Simulation summary

zincite (ZnO), point defect Pd_Zn, charge +1, spin 3/2, about C3v symmetry, nucleus: Zn with 4 O at 1.95 to 2.01 Å, 3.3 Å from the atom with the most spin, mean of 6 alike by DD-PBE0 on HSE06 geometries (remark: the isotropic part lacks core polarization) => a_iso(⁶⁷Zn) -1.89 MHz, Zn-67 anisotropic HFCC A_dip (A∥ = A_iso + 2A_dip) -0.33 MHz
wurtzite GaN, (Zn_Ga + Cd_Ga) complex, charge 0, spin 1, about C1 symmetry, nucleus: Zn with 4 N at 2.00 to 2.02 Å, part of the defect, 2.02 Å from the atom with the most spin by HSE06 (remark: the isotropic part lacks core polarization) => a_iso(⁶⁷Zn) -20.0 MHz, Zn-67 anisotropic HFCC A_dip (A∥ = A_iso + 2A_dip) -2.52 MHz
α-Al2O3 (space group R-3c), Zn on Al's site next to interstitial H, charge +2, spin 1, about C1 symmetry, nucleus: Zn with 3 O at 1.86 to 1.89 Å, part of the defect, 3.12 Å from the atom with the most spin by PBEsol on HSE06 geometries (remark: the isotropic part lacks core polarization) => a_iso(⁶⁷Zn) 0.23 MHz, Zn-67 anisotropic HFCC A_dip (A∥ = A_iso + 2A_dip) -0.14 MHz
wurtzite AlN (space group #186), (Zn_Al + Li_Al) complex, charge 0, spin 3/2, about Cs symmetry, nucleus: Zn with 4 N at 1.98 to 2.04 Å, part of the defect, 3.78 Å from the atom with the most spin by PBEsol on HSE06 geometries (remark: the isotropic part lacks core polarization) => a_iso(⁶⁷Zn) -8.61 MHz, Zn-67 anisotropic HFCC A_dip (A∥ = A_iso + 2A_dip) 2.20 MHz
bixbyite In2O3 (space group Ia-3), Al on In's site next to Zn on In's site, charge 0, spin 1/2, on the In site with 6 O at a mean 2.18 Å and the In site with 6 O at a mean 2.19 Å, about C1 symmetry, nucleus: Zn with 4 O at 2.01 to 2.14 Å, part of the defect, 2.65 Å from the atom with the most spin by PBEsol on HSE06 geometries (remark: a lower, rearranged state exists; the isotropic part lacks core polarization) => a_iso(⁶⁷Zn) -11.6 MHz, Zn-67 anisotropic HFCC A_dip (A∥ = A_iso + 2A_dip) 2.28 MHz
cubic Y2O3 (space group Ia-3), Zn on Y's site, charge +1, spin 1, on the Y site with 6 O at a mean 2.28 Å, about C2 symmetry, nucleus: Zn with 4 O at 2.00 to 2.17 Å, part of the defect, 2.8 Å from the atom with the most spin by HSE06 (remark: a lower, rearranged state exists; the isotropic part lacks core polarization) => a_iso(⁶⁷Zn) -12.1 MHz, Zn-67 anisotropic HFCC A_dip (A∥ = A_iso + 2A_dip) -0.32 MHz
beta-Ga2O3 (space group #12), (Zn_Ga + Al_Ga) complex, charge +1, spin 1, on the Ga site with 4 O at a mean 1.84 Å and the Ga site with 6 O at a mean 2.00 Å, about C1 symmetry, nucleus: Zn with 4 O at 1.85 to 2.02 Å, part of the defect, 2.02 Å from the atom with the most spin by PBEsol on HSE06 geometries (remark: the isotropic part lacks core polarization) => a_iso(⁶⁷Zn) -10.1 MHz, Zn-67 anisotropic HFCC A_dip (A∥ = A_iso + 2A_dip) 1.44 MHz
rutile SnO2 (space group P42/mnm), Ta on Sn's site next to Zn on Sn's site, charge +1, spin 1, about C1 symmetry, nucleus: Zn with 4 O at 1.94 to 2.22 Å, part of the defect, 2.31 Å from the atom with the most spin by PBEsol on HSE06 geometries (remark: not a gapped ground state in this method; the isotropic part lacks core polarization) => a_iso(⁶⁷Zn) -8.16 MHz, Zn-67 anisotropic HFCC A_dip (A∥ = A_iso + 2A_dip) 1.04 MHz